DFT results

formula; symmetry; case; functional; remark; E_surf [J m-2]; measured
Ti2GaAl; Pmmm; (110) surface, 4.6 Å film; PET-OMat-S (machine-learned potential); -; 1.54; -
SiO2; I41/amd; (100) surface, 5.3 Å film; non-SCC DFTB (tight binding); -; 0.83; SiO2 (amorphous): mean surface energy 0.27 J/m² (surface enthalpy)
ordered Sn₀.₅Si₀.₅O₂; I4₁/amd; (1 1 0) facet, 9.3 Å film; rigid-ion Morse (force field); -; 2.13; -
GaBP₂; P3m1; (112̄0) facet, 7.0 Å film; SCAN; doubtful: it includes the strain energy of another functional's geometry; 0.56; -
1T-NiTe₂; -; (112̄0) facet, 9.6 Å film; DFT (PBEsol); -; 0.72; -
ordered Ge₀.₅Si₀.₅O₂; P2₁/c; (0 0 1) facet, 9.4 Å film; DFT (PBEsol); -; 1.84; -
In₂Sc₂YN₅; C2/m; (1 0 0) facet, 4.7 Å film; MACE-MPA-0 (machine-learned potential); -; 1.76; -
Sc4InN5; C2/m; (100) surface, 18.4 Å film; MACE-MPA-0+D3(BJ) (machine-learned potential); -; 3.43; -
In2AlP3; I-4m2; (100) surface, 8.1 Å film; DFT (PBEsol); -; 0.78; -
FeB-type HfSi; -; (0 1 0) facet, 7.5 Å film; MS2; doubtful: it includes the strain energy of another functional's geometry; 2.01; -
Mg3Zn2O5; C2/m; (100) surface, 13.1 Å film; rigid-ion Morse (force field); -; 2.77; -
ordered PdSi₀.₅Ge₀.₅; Pmc2₁; (0 1 0) facet, 18.5 Å film; DFT (PBEsol); -; 1.76; -